Simulation summary

Crystal	Method	Minimum atom–atom distance between film and substrate [Å]	Interface dipole potential [eV]
ZrO2(001) (P4_2/nmc)/SiO2(110) (I-42d) interface	r2SCAN+rVV10	1.64	-1.08
Fe(110) (Im-3m)/KNbO3(010) (Amm2) interface	r2SCAN+rVV10	1.91	0.763